PBEsol on HSE06 geometries run on diamond cubic elemental silicon, niobium at an interstitial site (Nbᵢ), charge +1, spin 1, about C3v symmetry, nucleus: Si with 4 Si at 2.35 to 2.36 Å, 4.52 Å from the atom with the most spin, mean of 3 alike (remark: sensitive to the k-mesh; the isotropic part lacks core polarization) finished: isotropic hyperfine interaction with the ²⁹Si nucleus = 1.97 MHz, ²⁹Si dipolar hyperfine coupling T (A∥ = a_iso + 2T) = 0.20 MHz